{"formula": "Pd2Si5GeP4", "sg": "P1, No. 1", "case": "uniaxially strained by -4.5% along [010], zero transverse strain", "xc": "WC", "remark": "doubtful: the gap is so narrow that the bands may be crossed or inverted", "calculated smallest direct gap [eV]": 0.948}
{"formula": "C9H7As3", "sg": "P-1, No. 2", "xc": "HSE06+D3(BJ)", "remark": "doubtful: it includes the strain energy of another functional's geometry", "enthalpy of formation [eV atom⁻¹]": 0.43}
{"formula": "BaRu2SiP", "sg": "I4mm, No. 107", "xc": "DFT (r2SCAN)", "enthalpy of formation [eV atom⁻¹]": -0.88}
{"formula": "scandium sesquisulfide", "sg": "Fddd, No. 70", "case": "+2.4% (001) biaxial strain, out-of-plane dimension fixed", "xc": "DFT (LDA)", "calculated bandgap [eV]": 0.95, "measured": "unstrained Sc2S3 (Fddd): band gap 2.8 eV"}
{"formula": "Na2SiMoN4", "sg": "I-4, No. 82", "case": "+4.5% (001) biaxial strain", "xc": "hybrid DFT (HSE06)", "a [Å]": 5.401, "unit cell dimension c [Å]": 7.717, "ρ_calc [g/cm^3]": 3.335, "average distance from each atom to its closest neighbor [Å]": 1.972, "shortest Mo–X distance (X in the first shell) [Å]": 1.841, "distance from molybdenum to the furthest atom in its first coordination sphere [Å]": 1.841}
{"formula": "Mn2OsSi", "sg": "F-43m, No. 216", "xc": "PBEsol+SOC", "mean density of states in a window of roughly ±0.2 eV centred on EF [states/eV per atom]": 0.362, "maximum atom-resolved spin moment [μ_B]": 2.418, "maximum magnitude of the site-projected orbital moment [μ_B]": 0.049}
{"formula": "Au5Zn4Pb", "sg": "P4/mmm, No. 123", "xc": "DFT (PBEsol)", "frequency of the lowest Γ-point optical mode (negative values denote imaginary frequencies) [cm^-1]": 25.71}
{"formula": "InPS3", "sg": "Immm, No. 71", "xc": "DFT (PBEsol)", "frequency of the lowest Γ-point optical mode (negative values denote imaginary frequencies) [cm^-1]": 24.20, "average high-frequency dielectric constant": 8.372, "photon energy at which the absorption coefficient reaches 10 μm⁻¹ [eV]": 1.905, "589 nm reflectivity [%]": 31.05, "refractive index n (λ = 589 nm)": 3.463, "absorption index k at 589 nm": 0.414}
{"formula": "CsKTeF6", "sg": "P312", "case": "+3.6% shear strain between [0001] and [11-20]", "xc": "BEEF-vdW", "calculated smallest direct gap [eV]": 4.203}
{"formula": "Y4Hf3Zr3O18", "sg": "Cm, No. 8", "case": "under 7.5 GPa", "xc": "DFT (PBEsol)", "remark": "doubtful", "average electron effective mass [m_e]": 0.86}
{"formula": "TlTaF8", "sg": "Amm2, No. 38", "xc": "DFT (r2SCAN)", "remark": "doubtful", "hole eff. mass (directional harmonic avg.) [m_e]": 0.887}
{"formula": "Hf3Co6B3Si2Ge", "sg": "Fmm2, No. 42", "case": "-0.75% (001) biaxial strain", "xc": "hybrid DFT (HSE06)", "calculated bandgap [eV]": 0.00}
{"formula": "BaVMnP2", "sg": "I-4m2", "case": "-2.25% biaxial strain in the (001) plane", "xc": "hybrid DFT (HSE06)", "remark": "doubtful", "magnetic moment [μB/atom]": 0.40}
{"formula": "La6SbBi5", "sg": "C2/m, No. 12", "xc": "DFT (r2SCAN)", "a [Å]": 8.134, "b lattice parameter [Å]": 14.09, "unit cell dimension c [Å]": 8.133, "ρ_calc [g/cm^3]": 7.560, "average distance from each atom to its closest neighbor [Å]": 3.307, "conventional unit-cell parameter β [degrees]": 109.5}
{"formula": "IrCo2Ni", "sg": "I4/mmm, No. 139", "xc": "RPA@PBEsol", "remark": "doubtful: it includes the strain energy of another functional's geometry", "enthalpy of formation [eV atom⁻¹]": 0.09}
{"formula": "CH3SiNO", "sg": "Pnma, No. 62", "case": "under 6 GPa", "xc": "G0W0+BSE", "binding energy E_bind of the lowest momentum-direct exciton [eV]": 1.499, "EX (lowest bright state) [eV]": 7.321, "refractive index at 589 nm including excitonic effects": 1.750}